Simulation summary

Calculations on polar orthorhombic (Pca21) HfO2 with Al on 12.5% of the cation sites and F on 6.25% of the anion sites (stress-free, one quasi-random Hf28Al4O60F4 cell, uniform polarization reversal with oxygen crossing the cation planes, through Pbcm) with r2SCAN (remark: the same calculation in r2SCAN+rVV10 missed its lab check; a more distorted form of the stress-free polar phase is lower; real films switch at far lower fields) yield an Ec,int from the path's maximum slope, forward direction of 16.7 MV/cm and an ideal coercive field from the steepest point of the switching energy profile, backward of 16.7 MV/cm.
Calculations on O interstitial in an amorphous In-Zn mixed oxide (In:Zn = 1:2 by moles of metal) (at a site where it rests at charge 0 as a peroxide ion, with O bonded to Zn at 1.97 Å, Zn at 2.08 Å, and O bonded to In at 2.13 Å, In at 2.23 Å, Zn at 2.42 Å) with HSE06 (remark: a learned potential made the glass; not checked against measurements, and a related check on crystals missed; the RPA puts such levels lower in energy; one site in one model) yield a transition level (0/2-) below Ec of 0.39 eV.
With r2SCAN, we obtain for a Ga atom (bonded to 4 O at 1.83 to 1.90 Å) (the lower in coupling of 2 such) in a-InGaZnO (In:Ga:Zn = 3:1:2) (pristine structure from quench run 7) (remark: such values missed their lab check; a learned potential made the glass) a ⁷¹Ga QCC (C_Q) of 12.6 MHz and a η (EFG) of 0.74.
Calculations on one H2 molecule in SiO2 with an amorphous structure (diffusion bottleneck of a single cell, in an Si9O9 ring, centered 2.25 Å from the closest atom of the guest-free glass, closest contact d(H–O) = 2.18 Å) with transition-state theory on r²SCAN+rVV10 (remark: not checked against measurements; a learned potential made the glass; uncertain by an order of magnitude or more) yield a base-10 logarithm of the gas permeability of that cell in mol/(m·s·Pa) at 25 °C in the dilute limit of -19.6, a base-10 logarithm of the gas permeability of that cell in mol/(m·s·Pa) at 200 °C in the dilute limit of -17.1, a base-10 logarithm of the gas permeability of that cell in mol/(m·s·Pa) at 400 °C in the dilute limit of -15.8 and a base-10 logarithm of the gas permeability of that cell in mol/(m·s·Pa) at 900 °C in the dilute limit of -14.4.
With r²SCAN+rVV10, we obtain for the reaction Si-CH3 + CH3OH → Si-OCH3 + CH4 of one molecule with one Si-CH3 bond in hydrogenated amorphous silicon carbonitride (SiCN:H) with 39% H (modelled as Si36N22C28H54) (at one 1.87 Å bond picked as typical, with the attacked Si bonded to 1 H and 3 C, and the leaving C to 3 H and 1 Si at angles of 105°, 113° and 114° to the bond) (remark: not checked against measurements; the glass is a bond-switching model) an E(pre-reaction complex) − E(empty glass) − E(free molecule) of -0.68 eV.
Calculations on an O vacancy holding one H in amorphous In-Ga-Zn oxide (In:Ga:Zn = 5:1:3) with HSE06 (relaxed in HSE06) (remark: a learned potential made the glass; not checked against measurements; in r2SCAN it would probably ionise first at some sites) yield a spread (1σ) over sites in the smallest single-hop diffusion barrier of H among the cations, charge state +1 of 0.81 eV and a σ(Em,min) over sites, metal-bound H → OH, q = +1 of 0.28 eV.
With scalar-relativistic r²SCAN, we obtain for the Li–Si pair (neutral atoms, isolated) (lowest-lying state found, measured from the free-atom dissociation limit) (remark: not checked against measurements) an interatomic potential at 0.25 Å of 697.3 eV, an interatomic potential at 0.3 Å of 500.1 eV, an interatomic potential at 0.35 Å of 370.4 eV, an interatomic potential at 0.4 Å of 276.4 eV, an interatomic potential at 0.45 Å of 207.1 eV and an interatomic potential at 0.5 Å of 156.1 eV.
Calculations on vacancy-compensated Sc-doped Pca2₁ ZrO2, Sc on 6.25% of cation sites and vacancies on 1.56% of O sites ((111)-oriented film at 0% epitaxial strain, biaxial, one Zr30Sc2O63 special quasirandom structure, uniform switching through the t-phase) with HSE06 on r²SCAN+rVV10 geometries yield a computed E_gap (at the transition state) of 5.36 eV.
Calculations on copper at the indium position (Cu(In)) in bixbyite In2O3 [Ia-3] (charge -1, spin 1/2, on the In site with 6 O at a mean 2.19 Å, about C2 symmetry, nucleus: In with 6 O at 2.13 to 2.27 Å, 3.41 Å from the atom with the most spin, mean of 2 alike) with r²SCAN on HSE06 geometries (remark: the isotropic part lacks core polarization) yield a ¹¹⁵In isotropic hyperfine constant of -17.2 MHz and a ¹¹⁵In anisotropic HF coupling A_aniso (A∥ = A_iso + 2A_aniso) of 0.24 MHz.
With LAK + defect scattering theory, we obtain for off-center F on Ru's site in Al3Ru2 [I4/mmm] (remark: not checked against measurements) a direction-averaged residual resistivity per atomic percent in the dilute limit of 42.7 μΩ cm per at.%.
With HSE06, we obtain for yttrium at the gallium position (Y(Ga)) in ZnGaInO4 [P2/m] (cations ordered, energetically most favourable configuration at each charge) (remark: not checked against measurements) a lowest eigenvalue of the elastic dipole tensor in charge state 0 (positive for lattice expansion) of 11.8 eV, a P2 (q = 0), elastic dipole tensor eigenvalue with P1 ≤ P2 ≤ P3 (positive for expansion) of 14.6 eV and a P1 in the 0 charge state (elastic dipole principal values ordered P1 ≥ P2 ≥ P3, positive for dilatation of the crystal) of 16.0 eV.
With optB88-vdW//rev-vdW-DF2, we obtain for Ru(cyclo[CCHCHCHCH])(C2H5)(CO)2 adsorbed on Ru(0001) (remark: the same calculation in rev-vdW-DF2 missed its lab check; a ligand is bound by another atom than usual) a formation energy referenced to solid Ru and gas-phase CH4, H2O and H2 of 7.41 eV.
With LAK on r²SCAN geometries, we obtain for a Zn atom (neighbours O at 1.86, 1.88 and 1.92 Å; nearest metal Ga at 2.72 Å; 2.29 Å from the defect) at an O vacancy (charge +1; the missing O was bonded to 1 Ga and 3 Zn; nearest metals Ga at 1.8 Å, Zn at 2.3 Å, Zn at 2.3 Å, Zn at 2.4 Å and Zn at 3.5 Å) in amorphous Ga-Zn oxide (Ga:Zn = 1:5) (remark: a learned potential made the glass; this form is never the stable one in HSE06) a s-orbital spin population in the atom's PAW sphere of -0.002 electrons, a p spin population ρp inside the atom's PAW sphere of 0.005 electrons and an on-site d spin population (PAW sphere) of 0.012 electrons.
Calculations on Al adsorbed on free-standing monolayer 1T-ZrS2 with HSE06 (remark: depends on the cell's size; not checked against measurements) yield a neutral defect formation energy referenced to fcc Al of 1.08 eV.
With DD-PBE0 on r²SCAN geometries, we obtain for an extra gallium atom in a bond-switched, ordinary-density glassy SiO2 model (charge state +2, EF at midgap, averaged over the lowest-energy site of each cell) (remark: not checked against measurements; the glass is a bond-switching model) a formation energy with μ_Ga set to the energy of an isolated Ga atom of 0.13 eV.
With PBE0-D3(BJ)//ωB97X-D3(BJ), we obtain for the gas-phase dissociation InMe2(AsH3) → InMe(AsH3) + CH3 (remark: not checked against measurements) a bond dissociation energy at 0 K of 1.18 eV.